Calculated properties

## BaAuO$_{2}$ [No. 194]
PBEsol results
remark: doubtful: a missing or small moment may come from starting with too little spin, or none
computed band gap: 0.00 eV

## ordered CdS$_{0.8}$Se$_{0.2}$ [No. 82], neutral cadmium monovacancy (V$_{\mathrm{Cd}}$) (next to 4 S), simulation box of 30 atoms
LDA results
computed widest gap near the Fermi level: 0.888 eV
computed gap between filled and empty levels: 0.000 eV

## V8Al3Ga [Immm]
r2SCAN results
formation energy: -0.23 eV per atom

## TiVCoAl, (110) thin film, roughly 8 angstroms thick
PBEsol results
work function: 4.50 eV

## ordered Al$_{2}$Se$_{0.5}$S$_{1.5}$Te [No. 8]
PBEsol results
remark: doubtful
hole mass (harmonic mean over directions): 1.677 m_e

## (0 1 0)-oriented Sc$_{5}$TiAs$_{6}$ surface [No. 12], thickness t = 5.7 Å
r2SCAN results
surface energy: 1.51 J/m²

## ZrNbMoN$_{3}$ [No. 164]
HSE06 results
density of states within about 0.4 eV of the Fermi level: 0.318 states/eV per atom

## (1 0 0)-oriented Fr$_{2}$HgF$_{2}$Cl$_{2}$ surface [No. 139], thickness t = 7.4 Å
r2SCAN results
ionization potential: 5.44 eV

## TiCo$_{3}$, (0001) thin film, approx. thickness 8 Å, Mn instead of the outermost Ti
PBEsol+DMFT results
largest lasting moment of a d shell in the paramagnet: 3.004 μB
largest instantaneous moment of a d shell: 3.336 μB

## ordered Mg$_{0.5}$Zn$_{0.5}$SnO$_{2}$ [No. 6], neutral zinc monovacancy (V$_{\mathrm{Zn}}$), pure-element reservoirs, 32-atom supercell
MACE-MPA-0+D3(BJ) (machine-learned potential) results
formation energy: 0.82 eV

## ordered Na$_{0.5}$Li$_{0.5}$BaH$_{3}$ [No. 123], neutral sodium monovacancy (V$_{\mathrm{Na}}$), simulation box of 40 atoms
LAK results
computed widest gap near the Fermi level: 2.918 eV
computed gap between filled and empty levels: 0.000 eV

## RbBaBr3 [Pmmn]
HSE12s results
mean electron effective mass: 0.39 electron masses